{"compound": "monoclinic KEu2Si4O10F", "space_group": "P2_1/c, No. 14", "method": "r2SCAN", "K 3p electron count per atom (filled states)": 6.0, "centroid of the occupied K 3p PDOS (E_VBM = 0) [eV]": -16.23, "Eu 5d electron count per atom (filled states)": 0.7, "centroid of the occupied Eu 5d PDOS (E_VBM = 0) [eV]": -7.05, "Eu 4f electron count per atom (filled states)": 7.0, "centroid of the occupied Eu 4f PDOS (E_VBM = 0) [eV]": -0.15}
{"compound": "monoclinic PtCuZn4", "space_group": "C2/m, No. 12", "method": "r2SCAN", "remark": "metallic, and in good metals electrons carry most of the heat", "electronic thermal conductivity κ_e at 300 K estimated using the Wiedemann-Franz law [W/(m K)]": 79, "K/G": 3.50, "longitudinal speed of sound [km s⁻¹]": 4.24, "transverse wave speed c_T [km s⁻¹]": 1.93, "v_m [km s⁻¹]": 2.18, "θ_D [K]": 272, "minimum lattice thermal conductivity κ_min [W/(m K)]": 0.79}
{"compound": "Rb2CeCoO4", "space_group": "I-4", "method": "r2SCAN+U", "net magnetization [μ_B/atom]": 0.00}
{"compound": "AlVO4", "space_group": "I-4", "method": "r2SCAN", "stiffness coefficient c11 [GPa]": 39.0, "stiffness coefficient c12 [GPa]": -26.8, "stiffness coefficient c13 [GPa]": 5.6, "stiffness coefficient c33 [GPa]": 45.1, "stiffness coefficient c44 [GPa]": 7.1, "stiffness coefficient c66 [GPa]": 14.6}
{"compound": "AlCm3TiS7", "space_group": "P63", "method": "r2SCAN", "average volume per atom [Å³ per atom]": 21.6}
{"compound": "orthorhombic Zr5CuAl2", "space_group": "Pbam, No. 55", "method": "r2SCAN", "wavelength of the reflectance dip [nm]": 410, "dip reflectance [%]": 49}
{"compound": "tetragonal ZrIr2In7", "space_group": "I4/mmm, No. 139", "method": "r2SCAN", "avg. Bader charge (Zr) [e]": 1.20, "avg. Bader charge (Ir) [e]": -1.36, "avg. Bader charge (In) [e]": 0.22}
{"compound": "monoclinic C10H14O3", "space_group": "P2_1, No. 4", "method": "r2SCAN+rVV10", "convex hull distance ΔE_hull [meV atom⁻¹]": 125, "atomisation energy per atom [eV/atom]": 4.71, "volumetric mass density [g/cc]": 1.40}
{"compound": "tetragonal Co2NiAl", "space_group": "I-4m2, No. 119", "method": "r2SCAN", "net magnetization [μ_B/atom]": 0.97}
{"compound": "BiMn2PtO8", "space_group": "Cmmm", "method": "r2SCAN+U", "energy width ΔE of the hyperbolic window [eV]": 0.00, "average interband dielectric loss factor ε″ over the 800–2500 nm band": 5.1}
{"compound": "cubic MgCoRhAl", "space_group": "F-43m, No. 216", "method": "r2SCAN", "ħω_p [eV]": 4.67, "root-mean-square Fermi velocity [×10⁵ m/s]": 6.47, "electrical resistivity times electron MFP [×10⁻¹⁶ Ω m²]": 14.8}
{"compound": "BaSn5", "space_group": "P6/mmm", "system": "119Sn Mössbauer spectrum", "method": "r2SCAN", "mean IS (vs. CaSnO3 or SnO2) [mm/s]": 2.55}
{"compound": "Mg5Rh2ZnIn2", "space_group": "P4/mbm", "method": "r2SCAN", "reflectivity for light of wavelength 450 nm [%]": 62, "reflectivity for light of wavelength 550 nm [%]": 68, "reflectivity for light of wavelength 633 nm [%]": 69, "reflectivity for light of wavelength 650 nm [%]": 70}
{"compound": "tetragonal Zr2MnAg", "space_group": "P4/mmm, No. 123", "method": "r2SCAN", "D(E_F) [per eV per atom]": 0.65}
{"compound": "triclinic Rb2KPaI8", "space_group": "P-1, No. 2", "method": "r2SCAN+rVV10", "centroid of the occupied Pa 5f PDOS (E_VBM = 0) [eV]": -1.47, "I 5p electron count per atom (filled states)": 5.3, "centroid of the occupied I 5p PDOS (E_VBM = 0) [eV]": -1.49}
{"compound": "Nb2Ga5", "space_group": "P4/mbm", "method": "r2SCAN", "Nb 4d electron count per atom (filled states)": 4.4, "occupied Nb 4d band centre relative to E_F [eV]": -2.61, "Ga 4s electron count per atom (filled states)": 1.0, "occupied Ga 4s band centre relative to E_F [eV]": -6.86, "Ga 4p electron count per atom (filled states)": 2.0, "occupied Ga 4p band centre relative to E_F [eV]": -3.65}
{"compound": "tetragonal BaCu4Zn9", "space_group": "I4/mcm, No. 140", "method": "r2SCAN", "absorption cross section per unit volume of a small sphere in water from 400 to 700 nm [μm²/μm³]": 15, "absorption cross section per unit volume of a small sphere in water from 700 to 1350 nm [μm²/μm³]": 4.4}
{"compound": "MgGe2O5", "space_group": "C2/c", "method": "HSE06", "computed lowest direct bandgap [eV]": 4.43, "computed fundamental gap including spin–orbit effects [eV]": 4.43}
{"compound": "triclinic C10H8F5O4Re", "space_group": "P-1, No. 2", "method": "r2SCAN+rVV10", "mean Bader atomic volume of rhenium [Å3]": 10.0, "mean Bader atomic volume of hydrogen [Å3]": 6.4, "mean Bader atomic volume of carbon [Å3]": 8.3, "mean Bader atomic volume of oxygen [Å3]": 14.0, "mean Bader atomic volume of fluorine [Å3]": 14.8}
{"compound": "orthorhombic SrCa2RhO5", "space_group": "Immm, No. 71", "method": "r2SCAN", "K/G": 2.06, "longitudinal speed of sound [km s⁻¹]": 6.75, "transverse wave speed c_T [km s⁻¹]": 3.67, "v_m [km s⁻¹]": 4.09, "θ_D [K]": 514, "minimum lattice thermal conductivity κ_min [W/(m K)]": 1.4}
{"compound": "trigonal Sr3FeTc2O9", "space_group": "P-3m1, No. 164", "method": "r2SCAN+U", "N_4d(E_F) of Sr in states/(eV·Sr atom)": 0.026, "N_3d(E_F) of Fe in states/(eV·Fe atom)": 0.003, "N_4d(E_F) of Tc in states/(eV·Tc atom)": 1.02, "N_2p(E_F) of O in states/(eV·O atom)": 0.19}
{"compound": "cubic Cr3P", "space_group": "Pm-3n, No. 223", "method": "r2SCAN", "Im ε_inter at ħω = 3 eV": 25, "Im ε_inter at ħω = 5 eV": 7.1}
{"compound": "monoclinic RbPa3S6", "space_group": "P2_1/m, No. 11", "method": "r2SCAN+rVV10", "D(E_F) [per eV per atom]": 0.57}
{"compound": "cubic Mn3Sn", "space_group": "Pm-3n, No. 223", "method": "r2SCAN", "color coordinate L*": 78, "redness (a*)": 1, "b*": 7, "CIELAB chroma C*": 7}